Computed values

r2SCAN meta-GGA predicts that SnSi$_4$C$_5$ (space group P3m1) (-0.75% (0001) biaxial strain) has a hole conductivity effective mass (directional harmonic mean) of 0.585 mₑ.

optB88-vdW predicts that CaLa2Zr (space group P-3m1) has a ΔH$_f$ of 0.17 eV per atom.

DFT (PBE) gives Co$_3$SiP$_2$ (space group Cmc2$_1$) an a of 9.803 angstrom, a b-axis length of 5.914 angstrom and a c of 4.983 angstrom.

DFT (PBEsol) gives indium aluminum oxide (InAlO$_3$) (space group R3c) (-0.75% strain applied along the [1-100] axis) an average electron effective mass of 0.29 mₑ.

DFT (PBEsol) predicts that titanium molybdenum carbide (TiMo$_3$C$_4$) (space group C2/m) (-0.5% (001) biaxial strain) has an a of 10.13 angstrom, a b-axis length of 3.019 angstrom, a c of 5.301 angstrom, a calculated density of 7.995 g/cc, an average nearest-neighbor distance ⟨d$_{NN}$⟩ of 2.134 angstrom and a smallest first-neighbour distance of molybdenum of 2.125 angstrom.

r2SCAN meta-GGA predicts that InBNSb (space group P3m1) has a bulk modulus B of 97 GPa.

DFT (PBE) gives barium ruthenium tantalum oxide (Ba$_2$RuTaO$_6$) (space group Fm-3m) a total magnetic moment per atom of 0.10 μ_B/atom.

DFT (PBE) predicts that strontium cobalt arsenide (SrCo$_2$As$_2$) (space group I4/mmm) has a total magnetic moment per atom of 0.18 μ_B/atom.